Computed values

With r²SCAN + transition-state theory, we obtain for V_O in amorphous In-Ga-Zn-O (In:Ga:Zn = 4:1:1 at. ratio) (independent structural model 1 with 174 atoms) (remark: a learned potential made the glass; not checked against measurements) a log10 diffusion coefficient (cm²/s) of the defect with charge +2 at T = 100 °C of -17.2, a log10 diffusion coefficient (cm²/s) of the defect with charge +2 at T = 200 °C of -13.7, a log10 diffusion coefficient (cm²/s) of the defect with charge +2 at T = 300 °C of -11.6 and a log10 diffusion coefficient (cm²/s) of the defect with charge +2 at T = 400 °C of -10.1.
Calculations on interstitial H in amorphous In-Ga oxide (In:Ga = 1:2) (180-atom sample no. 6) with HISS + transition-state theory with r²SCAN prefactors (remark: a learned potential made the glass; the activation energy is too high, to judge by measurements) yield a log10 D (cm²/s) at 100 °C, EF at the CBM, with trapping in charge state -1 of -17.3, a log10 D (cm²/s) at 200 °C, EF at the CBM, with trapping in charge state -1 of -14.1 and a log10 D (cm²/s) at 300 °C, EF at the CBM, with trapping in charge state -1 of -12.0.
Calculations on V_O in amorphous In-Ga-Zn-O (In:Ga:Zn = 3:1:1 at. ratio) (independent structural model 7 with 168 atoms) with HSE06 (relaxed in HSE06) + transition-state theory with r²SCAN prefactors (remark: a learned potential made the glass; not checked against measurements; the highest saddle's energy is only estimated; corrected for the glass's own relaxation) yield a log10 diffusion coefficient (cm²/s) of the defect with charge +2 at T = 100 °C of -16.0, a log10 diffusion coefficient (cm²/s) of the defect with charge +2 at T = 200 °C of -12.7, a log10 diffusion coefficient (cm²/s) of the defect with charge +2 at T = 300 °C of -10.6 and a log10 diffusion coefficient (cm²/s) of the defect with charge +2 at T = 400 °C of -9.1.
With r²SCAN + transition-state theory, we obtain for interstitial hydrogen in amorphous gallium zinc oxide (Ga:Zn = 2:1) (independent structural model 8 with 168 atoms) (remark: a learned potential made the glass; the activation energy is too high, to judge by measurements) a log10 D (cm²/s) at 100 °C, EF at the CBM, with trapping in charge state -1 of -17.4, a log10 D (cm²/s) at 200 °C, EF at the CBM, with trapping in charge state -1 of -14.0, a log10 D (cm²/s) at 300 °C, EF at the CBM, with trapping in charge state -1 of -11.8 and a log10 D (cm²/s) at 400 °C, EF at the CBM, with trapping in charge state -1 of -10.3.